First-principles data

Formula & Method & Remark & n-SBH [eV] & p-SBH [eV] \\
\hline
LaSn3 on H-terminated diamond(001) & r2SCAN with HSE06 band edges & this method failed its lab check & 4.12 & 1.17 \\
ZnO(000-1) covered by Hf$_5$Sn$_3$ & r2SCAN with HSE06 band edges & this method failed its lab check & 0.06 & 2.44 \\
I4/mmm ZrAl3(001) on Pnma LaInO3(001) & r2SCAN+rVV10 with HSE06 band edges & this method failed a lab check: a barrier's change between two metals on one substrate & 0.67 & 3.68 \\
AlGaN$_2$(10-10) covered by Mg$_2$Er & r2SCAN with HSE06 band edges & this method failed its lab check; 4f levels left out & 1.24 & 2.95 \\
cubic FeNi$_3$(111) on a rhombohedral SnSb$_2$Te$_4$(0001) substrate & r2SCAN+rVV10 with HSE06 band edges & this method failed a lab check: a barrier's change between two metals on one substrate & -0.24 & 0.46 \\
tetragonal Ti$_5$Te$_4$(110) on a c-BN(110) substrate & r2SCAN+rVV10 with HSE06 band edges & this method failed a lab check: a barrier's change between two metals on one substrate & 2.32 & 3.47 \\
Si(111) covered by AuIn$_2$ & r2SCAN with HSE06 band edges & this method failed its lab check & 0.68 & 0.44 \\
Pm-3m LaZn(111) on R-3c InF3(0001) & r2SCAN+rVV10 with HSE06 band edges & this method failed a lab check: a barrier's change between two metals on one substrate & -0.06 & 6.50 \\